Computed values

## isolated Ca⁰–La⁰ atom pair, lowest state found, E(AB) − E(A) − E(B)
scalar-relativistic Hartree-Fock results
remark: not checked against measurements
E<sub>int</sub> at R = 0.6 Å: 1054.2 eV
E<sub>int</sub> at R = 0.7 Å: 633.7 eV
E<sub>int</sub> at R = 0.8 Å: 409.1 eV
E<sub>int</sub> at R = 0.9 Å: 277.8 eV
E<sub>int</sub> at R = 1 Å: 191.2 eV
E<sub>int</sub> at R = 1.1 Å: 130.1 eV

## isolated Ni⁰–Zr⁰ atom pair, lowest state found, E(AB) − E(A) − E(B)
scalar-relativistic PBE0 results
remark: not checked against measurements
E<sub>int</sub> at R = 0.25 Å: 11321.7 eV
E<sub>int</sub> at R = 0.3 Å: 7323.5 eV
E<sub>int</sub> at R = 0.35 Å: 4885.3 eV
E<sub>int</sub> at R = 0.4 Å: 3406.1 eV
E<sub>int</sub> at R = 0.45 Å: 2429.3 eV
E<sub>int</sub> at R = 0.5 Å: 1770.5 eV